First-principles data

1. bare Cu(111), reaction HfCp(NMe2)3 → C11H22HfN3* + H* (by C-H scission; HfCp(NMe2)3 = (cyclopentadienyl)tris(dimethylamido)hafnium) at a full inhibitor layer of (dimethylamino)dimethyl(octyl)silane (bound by SiMe2(nOct)(NMe2) → SiC12H28N* + ½ H2; 1.3 per nm²), 1.48 nm² cell: r²SCAN+rVV10 (remark: the inhibitors move aside, over an unknown barrier) QTAIM charge of the reacting Cu atom at the transition state 0.05 e, QTAIM charge of the reacting C atom at the transition state 0.56 e, QTAIM charge of the reacting H atom at the transition state -0.26 e